crystal, case, functional, remark, "E_removal (easiest site found, any ligands from the surface) [eV]"
"otherwise clean, siloxane-terminated (0001) surface of α-quartz SiO2 at an adsorbed HCl coverage of 2.8 nm⁻²", "removal of one surface atom as H2O(g), 1.44 nm² cell", rev-vdW-DF2//r2SCAN+rVV10, "not checked against measurements; a rebuilt layer, which a real surface needn't reach; an upper bound", 1.34
"initially bare Mo(100), after adsorbing 1.3 N per nm²", "removal of one surface atom as Mo(g), 0.79 nm² cell", r2SCAN+rVV10, not checked against measurements; an upper bound; r2SCAN+rVV10's magnetism here may be an artefact, 6.36
Si(111) with one H on every top Si atom after H→I exchange of 5.2 per nm², "removal of one surface atom as SiI(g), 1.15 nm² cell", HSE06//r2SCAN+rVV10, not checked against measurements; an upper bound, 5.89
"initially bare Al(100), after adsorbing 18.9 H per nm²", "removal of one surface atom as Al(g), 1.27 nm² cell", rev-vdW-DF2//r2SCAN+rVV10, not checked against measurements; an upper bound, 3.44
"Si0.5Ge0.5(100)-(2×1) surface with one H on each dimer atom, after Cl has replaced 3.3 H per nm²", "removal of one surface atom as SiCl(g), 1.23 nm² cell", rev-vdW-DF2//r2SCAN+rVV10, not checked against measurements; an upper bound; one random arrangement of the alloy, 5.14
"initially bare (10-10) surface of wurtzite ZnO, with 1.5 nm⁻² O each replaced by 2 F", "removal of one surface atom as ZnF2(g), 1.34 nm² cell", RPBE//r2SCAN+rVV10, not checked against measurements; an upper bound, 2.14
"initially bare Cu(111), after adsorbing 6.1 H per nm²", "removal of one surface atom as CuH(g), 0.66 nm² cell", RPBE//r2SCAN+rVV10, not checked against measurements; an upper bound, 3.08
"initially bare amorphous InGaZnO4, after replacing 6.0 O per nm² by 2 Br each", "removal of one surface atom as GaBr3(g), 1.16 nm² cell", r2SCAN+rVV10, "not checked against measurements; a rebuilt layer, which a real surface needn't reach; an upper bound; one patch of a glass that a learned potential made", 2.74
monolayer MoS2, "removal of one surface atom as S(g), 1.40 nm² cell", rev-vdW-DF2//r2SCAN+rVV10, not checked against measurements; an upper bound, 6.06
rearranged NH2- and NH-terminated amorphous Si3N4 surface at an adsorbed HF coverage of 0.9 nm⁻², "removal of one surface atom as NH3(g), 1.16 nm² cell", rev-vdW-DF2//r2SCAN+rVV10, "not checked against measurements; a rebuilt layer, which a real surface needn't reach; an upper bound; one patch of a glass that a learned potential made", 3.08
α-Al2O3(0001) (initially bare) at a coverage of 5.1 HCl/nm², "removal of one surface atom as H2O(g), 1.37 nm² cell", RPBE//r2SCAN+rVV10, not checked against measurements; an upper bound, 1.46
clean InP(110) surface after uptake of 16.3 H atoms/nm², "removal of one surface atom as PH3(g), 1.47 nm² cell", rev-vdW-DF2//r2SCAN+rVV10, "not checked against measurements; a rebuilt layer, which a real surface needn't reach; an upper bound", 1.05